Calculated properties

hexagonal MoP (P-6m2), F in an interstitial position (F_{i}), most stable site, F next to 3 Mo and 6 P, F taken from F2 gas; r²SCAN+rVV10 on rescaled r²SCAN geometries (remark: not checked against measurements); solution energy (without zero-point energy) 0.52 eV; solution energy (with zero-point energy from r2SCAN) 0.58 eV